Computed values

compound, symmetry, case, measured, functional, surface energy γ [J m⁻²]
SrBiO2I(100) surface, Cmcm, 5.9 Å slab, -, r2SCAN meta-GGA, 0.7
GaAs(11-20) surface, P63/mmc, 7.5 Å slab, "GaAs (F-43m): surface energy = 0.87 J/m² ((110) face, fracture energy, fracture experiments)", PET-OMat-S (machine-learned potential), 0.2